Simulation summary

Within GGA-PBE, GeN<sub>4</sub>O<sub>2</sub>Si<sub>2</sub>Ti (space group P1, No. 1) (remark: doubtful: it includes the strain energy of another functional's geometry) is found to have an alloy formation enthalpy from the Cm parent compounds GeSiN<sub>2</sub>O and TiSiN<sub>2</sub>O of 18.89 meV atom⁻¹.